Calculations on the (10$\bar{1}$0) facet of hexagonal HLaS (P6$_{3}$/mmc) with r2SCAN meta-GGA yield a surface formation energy of 0.76 J/m^2. With r²SCAN+U, we obtain for monoclinic Mo$_{4}$O$_{11}$ (Pc) a heat of formation of -1.93 eV/atom. Experimentally, Mo4O11 (phase not stated) has a formation enthalpy of -2807 kJ/mol.